Computed values

Calculations on a C atom (in CH3Al; bonded to 3 H and Al) of reacted AlHMe2 (split into CH3Al (on Ir), H (on Ir) and CH3 (on Ir)) on clean Ir(111) (coverage 0.98 × 10¹⁴ cm⁻²) with PBEsol ΔSCF on r2SCAN+rVV10 geometries (remark: not checked against measurements; other products may be lower) yield a core-level C 1s binding-energy shift (relative to C bonded to 3 H and Al in gaseous AlHMe2, after adding the adsorbate-free surface's work function) of -0.77 eV.
With r2SCAN with HSE06 band edges, we obtain for interstitial arsenic (Asᵢ) in α-aluminium oxide (R3̄c) (remark: a lower state may be missing; an unsure finite-size correction; the host's gap may be too narrow) a transition level above valence band (+3/+1) of 4.30 eV and a transition level below conduction band (+3/+1) of 3.81 eV.
Calculations on a Si atom (bonded to 1 H at 1.48 Å and 3 N at 1.75 to 1.80 Å; 1.0 Å into the amorphous Si3N4 from the interface at the N face (000-1) of GaN) in a stack of GaN/Si₃N₄ heterostructure formed on the polar surfaces of GaN with r2SCAN ΔSCF on HSE06 geometries (remark: atoms' shifts narrowly missed their lab check; one small model of the interface; the frozen core made Si's shifts 12% too large in test molecules) yield a core-level Si 2p binding-energy shift (relative to the mean line inside the amorphous Si3N4) of -0.24 eV.
Calculations on the gas-phase dissociation RuH2(CO)3⁺ (rearranged) → RuH2(CO)2⁺ (rearranged) + CO with ωB97M-V//ωB97X-D3(BJ) (remark: not checked against measurements; unsure, as CCSD(T) disagrees) yield a dissociation energy at 0 K of 1.76 eV.
Calculations on a rearranged form of bare β-Si3N4(0001), after replacing 2 N by 3 O at 1.3 places per nm² (cell area 1.50 nm²) with HSE06//r2SCAN+rVV10 (remark: a rebuilt layer, which a real surface needn't reach) yield a shift of the vacuum level from the unmodified surface (against the potential deep in the slab) of 0.10 eV.
With transition-state theory on optB88-vdW//r2SCAN+rVV10, we obtain for the reaction O-[C5H13O2Si]* + Mo(NtBu)2(NMe2)2 → O-Mo(NtBu)2(NMe2)* + [C5H13O2Si]NMe2 (Mo(NtBu)2(NMe2)2 = bis(tert-butylimido)bis(dimethylamido)molybdenum) at a full inhibitor layer of trimethoxy(propyl)silane (bound by Si(nPr)(OMe)3 + H* → SiC5H13O2* + CH4O; 2.8 per nm²), less one molecule per cell, on amorphous SiO2 with 4.1 OH per nm² (1.45 nm² cell, gas at 10 Pa) (remark: not checked against measurements; an unconfirmed saddle; one patch of a glass that a learned potential made; the slab has a lower form; with estimated vibrations) a log10 of the rate constant of the reaction from the adsorbed state in s⁻¹ (250 °C) of -13.9.
Calculations on a gallium-on-nitrogen antisite (Ga_N) in wurtzite gallium mononitride (charge -1, spin 1/2, about Cs symmetry, nucleus: Ga with 4 N at 1.92 to 1.96 Å, 4.99 Å from the atom with the most spin, mean of 2 alike) with PBEsol on HSE06 geometries yield a quadrupole coupling eQVzz/h of ⁶⁹Ga of 5.63 MHz and a net spin on the atom (in its Voronoi cell) of 0.008 electrons.
With r2SCAN+rVV10, we obtain for wurtzite Al0.75Sc0.25N with B on 8.33% of the cation sites ((0001) film at 0% biaxial strain, one quasi-random Al32Sc12B4N48 cell, uniform polarization reversal through the layered hexagonal structure) a volume per cation site (at the transition state) of 20.28 Å³, a c/a ratio (at the transition state) of 1.422 and a theoretical band gap (at the transition state) of 2.17 eV.
With optB86b-vdW on r2SCAN geometries, we obtain for interstitial molybdenum (Moᵢ) in niobium(III) nitride (P6̄m2) (remark: not checked against measurements) a solution energy (against bulk Mo) of 11.69 eV.
With r2SCAN-D4//ωB97X-D3(BJ), we obtain for gaseous IrO3 (name: iridium trioxide) (remark: not checked against measurements) a vertical electron affinity of 2.77 eV and an adiabatic electron affinity of 3.06 eV.
Calculations on the loss of one O atom from adsorbed CH₃C(C)O to the Cu(111) surface, leaving CH₃CC* and O* with RPBE//rev-vdW-DF2 (remark: not checked against measurements) yield a reaction energy (each species adsorbed separately) of 0.43 eV.
Calculations on the reaction Rh(CH2CHCH2)3(g) + 18 N2O(g) → Rh(s) + 9 CO2(g) + 15/2 H2(g) + 18 N2(g) with r2SCAN+rVV10//rev-vdW-DF2 (remark: this method missed its lab check, putting depositions too far uphill) yield an electronic reaction energy of -42.72 eV, a reaction free energy with each gas at 1 bar (200 °C) of -54.92 eV, a reaction free energy with each gas at 1 bar (300 °C) of -57.03 eV and a reaction free energy with each gas at 1 bar (400 °C) of -59.18 eV.
Calculations on an O atom (bonded to 1 In, 1 Ga and 1 Zn at 1.86 to 2.21 Å) in low-density a-InGaZnO₄ (ρ = 4.75 g/cm³) (defect-free, melt-quenched sample 8) with HSE06 on r2SCAN geometries (remark: such values missed their lab check; a learned potential made the glass) yield a quadrupole coupling C_Q of ¹⁷O of 6.03 MHz.
With HSE, we obtain for a Si dangling bond (three O back bonds) near the SiO₂/Si(001) interface (model 2) (2.6 Å into the amorphous SiO2 from interface 1, total charge 0, reaction: Si• + H2O → Si-OH + H) (remark: one path at one site in one model; not checked against measurements) a forward barrier of 1.02 eV, a reverse barrier of 1.37 eV and a reaction energy (final less initial state) of -0.35 eV.
With ωB97M-V//ωB97X-D3(BJ), we obtain for the dissociation of CFCl₂Br⁻ into CCl₂Br and F⁻ in the gas phase (remark: not checked against measurements) a dissociation energy at 0 K of 2.40 eV.
Calculations on an N atom (bonded to O, and to Ti of the surface) of intact adsorbed NO on clean TiN(100) surface (coverage 0.86 × 10¹⁴ cm⁻²) with r2SCAN ΔSCF on r2SCAN+rVV10 geometries (remark: its lab check passed, but had no case like this) yield a core-level N 1s binding energy (from the Fermi level, calibrated to one measured line) of 397.04 eV, a core-level N 1s binding-energy shift (relative to the substrate's own line) of -0.18 eV, an initial-state part of the N 1s shift (relative to the substrate's own line) of 0.28 eV and a final-state (screening) part of the N 1s shift (relative to the substrate's own line) of -0.46 eV.